Computed values

At the r2SCAN+rVV10 level, an IrCo2Ga(110) slab in F-43m, No. 216 (d_slab = 4.1 Å) (remark: doubtful) shows a spin polarization P close to the Fermi level of -29.70 %.

At the r2SCAN meta-GGA level, the (11-20) surface of CoCu3 in P-6m2 (7.5 Å film) (remark: doubtful) shows a spin polarization P close to the Fermi level of -26.64 %.